DFT results

α-cristobalite SiO2(101) with 4.9 single silanols per nm², reaction O-HfI3* + H2O + H2O → O-HfI2(OH)* + HI + H2O (co-reactant's ligand exchange; following O-H* + HfI4 → O-HfI3* + HI; the grafted Hf is bonded to one O and one OH of the surface), 1.63 nm² cell by r2SCAN+rVV10 (remark: not checked against measurements) → coadsorption energy of the two molecules prior to reaction (negative when bound) -1.85 eV, reaction energy after desorption of the gaseous product, relative to the separated reactants 0.05 eV
β-Si3N4(0001) with a mixed termination of 6.0 NH2 nm⁻² and 6.0 NH nm⁻², etch step (*N)2(*NH)SiH + HF(g) + H2O(g) → (*N)2(*NH)SiF + H2(g) + H2O(g) (HF replacing H, with H2O as the proton's relay), 1.50 nm² cell by HSE06-D3(BJ)//r2SCAN+rVV10 (remark: not checked against measurements) → coadsorption energy E_coads of both reactant molecules (negative = bound) -1.23 eV, relative energy of the separated products (separated reactants = 0) -1.42 eV, reaction energy from separated reactants to adsorbed products -1.92 eV, desorption energy E_des of both gas-phase products 0.50 eV
Si(100)-(2×1) slab fully H-capped at the dimers, one H per dimer atom, etch step (*Si)2(*SiH)SiF + HF(g) + HF(g) → (*Si)2SiF2 + *SiH2 + HF(g) (HF breaking the Si-Si dimer bond, with a second HF as the proton's relay), 1.18 nm² cell by RPBE//r2SCAN+rVV10 (remark: not checked against measurements) → coadsorption energy of the two molecules before reaction (negative = bound) -0.26 eV, ΔE (separated reactants → separated products, best site) -0.97 eV